tetragonal MgCo2IrC (space group #123); r²SCAN; cell volume per atom: 12 A^3/atom
tetragonal InSn2I5 (space group #140); r²SCAN+rVV10; cell volume per atom: 37 A^3/atom
monoclinic Ba5SrPt4 (space group #12); r²SCAN; cell volume per atom: 39 A^3/atom
Ba3GeO (space group Pnma); r²SCAN+rVV10; cell volume per atom: 30 A^3/atom
A15 V3Ga; r²SCAN; cell volume per atom: 14 A^3/atom
tetragonal BaCa2MgNi (space group #123); r²SCAN; cell volume per atom: 33 A^3/atom
Ca2Rh4GaSn3 (space group P-4m2); r²SCAN; cell volume per atom: 21 A^3/atom
monoclinic C8H14O6 (space group #4); r²SCAN+rVV10; cell volume per atom: 8 A^3/atom
KTl2TbBr6 (space group R3); r²SCAN+rVV10; cell volume per atom: 36 A^3/atom
tetragonal Sc3ZrGa12 (space group #123); r²SCAN; cell volume per atom: 17 A^3/atom
rhombohedral CsLi2ScI6 (space group #148); r²SCAN+rVV10; cell volume per atom: 42 A^3/atom
cubic GaMo4Te4S4 (space group #216); r²SCAN; cell volume per atom: 23 A^3/atom
tetragonal Sc2GaAl (space group #123); r²SCAN; cell volume per atom: 19 A^3/atom
triclinic OsF7 (space group #2); r²SCAN+rVV10; cell volume per atom: 13 A^3/atom
triclinic CoH10As4O16 (space group #2); r²SCAN+U+rVV10; cell volume per atom: 10 A^3/atom
monoclinic Li3Mn2CrO6 (space group #12); r²SCAN+U; cell volume per atom: 9 A^3/atom